At the r2SCAN+rVV10 level, one Re atom on free-standing monolayer 1H-MoSe2 with one Se vacancy in the upper face (remark: not checked against measurements; the top is a crossing of two electronic states; from below, a trap on the path costs more to leave; assumes that the spin changes freely) shows a permeation barrier through the sheet from the upper side, relative to the adsorption site where the atom lands of 3.72 eV and a crossing barrier from the lower face to the upper face, with the landed adatom as initial state of 0.20 eV.